Rh2O3(II)-type Al₂O₃ was studied in the RPA on formation and cohesion (on r²SCAN's orbitals), where its RPA cohesive energy equals 6.08 eV per atom and its RPA formation energy equals -3.31 eV per atom. In the lab, Al2O3 (phase not stated) shows a cohesive energy of 3077 kJ/mol (atomization enthalpy at 298 K, from tabulated formation and atomization enthalpies, thermochemical cycle). In the lab, Al2O3 (α, R-3c) shows a formation enthalpy of -1669.8 kJ/mol (298 K).
BeMnF6 (space group P21/m) was studied in r2SCAN meta-GGA, where its mean atomic volume equals 12.7 Å^3/atom.